Simulation summary

Q: What does r²SCAN give for anatase-type TaNO (biaxially strained by -0.75% in the (001) plane)?
A: The lowest optical phonon at the zone centre (negative if imaginary) is 105.1 cm⁻¹, the mean electronic relative permittivity is 6.665 and the long-wavelength refractive index (mean over directions) is 2.582.